* MgRh2PdB (No. 123), neutral antisite boron on the palladium sublattice, 30-atom simulation cell, with respect to the elemental phases: PET-OMat-S (machine-learned potential) ΔEf 0.62 eV
* ZrPd14In (No. 123), neutral antisite zirconium on the palladium sublattice (site 2 of 5), 32-atom simulation cell, with respect to the elemental phases: PET-MAD-S 1.6 (machine-learned potential) ΔEf -3.44 eV
* HfTaSe3Te (No. 156), neutral antisite tantalum on the hafnium sublattice, 24-atom simulation cell, with respect to the elemental phases: PET-MAD-S 1.6 (machine-learned potential) (remark: doubtful: it includes the strain energy of another functional's geometry) ΔEf 2.05 eV
* Ba2TiTaO6 (No. 225), neutral barium-site vacancy, 40-atom simulation cell, with respect to the elemental phases: LDA (remark: doubtful: it includes the strain energy of another functional's geometry) ΔEf 4.38 eV
* Ti4SiC2Sb (No. 187), neutral antisite titanium on the antimony sublattice, 32-atom simulation cell, with respect to the elemental phases: r2SCAN ΔEf 0.24 eV
* Hf2PdNi3Al2 (No. 156), neutral antisite nickel on the aluminum sublattice (next to 6 Ni), 32-atom simulation cell, with respect to the elemental phases: mBEEF (remark: doubtful: it includes the strain energy of another functional's geometry) ΔEf 1.64 eV
* Fe6Co2PdNi3 (No. 10), neutral antisite nickel on the iron sublattice (next to 3 Co, 4 Fe, 3 Ni and 2 Pd), 24-atom simulation cell, with respect to the elemental phases: PET-OMat-S (machine-learned potential) ΔEf -0.15 eV
* W5Mo2 (No. 166), neutral antisite tungsten on the molybdenum sublattice, 28-atom supercell, W-rich conditions: PBEsol ΔEf -0.01 eV